formula & method & remark & nearest-neighbour distance to Cu at the saddle point for the most facile hop [angstrom] & saddle-point height over the outermost atom of the clean surface, lowest-energy hopping path [angstrom] & Bader charge at the saddle point for the most favorable hop [e] & adatom spin moment magnitude (Hirshfeld) at the lowest-barrier hopping saddle point [Bohr magnetons] \\
\hline
single Co adatom on Cu(111) with Zr in a quarter of its top layer & r2SCAN+rVV10 & functionals disagree on its spin; the added element's arrangement is assumed & 2.27 & 1.43 & -0.35 & 1.88 \\